When ordered ScIn0.5Al2.5 (space group P4/mmm) (pair: Al In) is calculated with a learned potential, in random cells that it relaxed and DFT didn't, the ordering energy from a machine-learning potential, with cells relaxed by the potential rather than by DFT is -1 meV atom⁻¹.
When RbAg3Au2 (space group P6/mmm) (pair: Ag Au) is calculated with a learned potential, in random cells that it relaxed and DFT didn't, the ordering energy from a machine-learning potential, with cells relaxed by the potential rather than by DFT is 1 meV atom⁻¹.
When Pd2Cu11Zn7 (space group P4/mmm) (pair: Cu Zn) is calculated with a learned potential, in random cells that it relaxed and DFT didn't, the ordering energy from a machine-learning potential, with cells relaxed by the potential rather than by DFT is 27 meV atom⁻¹.
We ran a learned potential, in random cells that it relaxed and DFT didn't on CuAuSiTe3 (space group Cc) (pair: Au Cu) and found that its ordering energy from a machine-learning potential, with cells relaxed by the potential rather than by DFT is 4 meV atom⁻¹.
We ran a learned potential, in random cells that it relaxed and DFT didn't on LaRu2RhB2 (space group Cmmm) (pair: Rh Ru) and found that its ordering energy from a machine-learning potential, with cells relaxed by the potential rather than by DFT is 2 meV atom⁻¹.
When V7Fe17Ga4Al4 (space group I4/mmm) (pair: Fe V) is calculated with a learned potential, in random cells that it relaxed and DFT didn't, the ordering energy from a machine-learning potential, with cells relaxed by the potential rather than by DFT is 141 meV atom⁻¹.
When HgGe2Si20P6H6 (space group R-3) (pair: Ge Si) is calculated with a learned potential, in random cells that it relaxed and DFT didn't, the ordering energy from a machine-learning potential, with cells relaxed by the potential rather than by DFT is 8 meV atom⁻¹.
We ran a learned potential, in random cells that it relaxed and DFT didn't on TaMo (space group Pm-3m) and found that its ordering energy from a machine-learning potential, with cells relaxed by the potential rather than by DFT is 76 meV atom⁻¹.
We ran a learned potential, in random cells that it relaxed and DFT didn't on BeSiSe3 (space group Cc) (pair: Be Si) and found that its ordering energy from a machine-learning potential, with cells relaxed by the potential rather than by DFT is 90 meV atom⁻¹.